Simulation summary

[PBEsol on HSE06 geometries] AlN, lithium–sulfur defect pair (Li_Al–S_N), charge 0, spin 1/2, about Cs symmetry, nucleus: Al with 4 N at 1.87 to 1.90 Å, 1.9 Å from the atom with the most spin, mean of 2 alike: ²⁷Al C_Q = 5.01 MHz, Voronoi atomic spin population ρ = 0.000 electrons